Computed values

Q: What does r2SCAN+U give for NiPdF<sub>4</sub> (space group #30)?
A: The calculated smallest direct band-gap energy E<sub>g</sub>,dir is 2.04 eV.

Q: What does r2SCAN+U+rVV10 give for BiFe<sub>3</sub>O<sub>6</sub> (space group #6)?
A: The calculated smallest direct band-gap energy E<sub>g</sub>,dir is 2.04 eV.

Task: estimate the HSE result for h-BN-type ZnO.
Answer: calculated smallest direct band-gap energy E<sub>g</sub>,dir 2.79 eV
Experimentally, ZnO (P63mc) has a band gap of 3.2 eV (bulk).

Q: What does r2SCAN+rVV10 give for Pb<sub>3</sub>ZrO<sub>5</sub> (space group #129)?
A: The calculated smallest direct band-gap energy E<sub>g</sub>,dir is 2.34 eV.